DFT results

formula  symmetry  system  functional  DOS near EF (about ±0.4 eV) [states/eV per atom]
Ga2NAs  #160  neutral Ga antisite on the As site (Ga(As)), periodic cell with 28 atoms  r2SCAN meta-GGA  0.157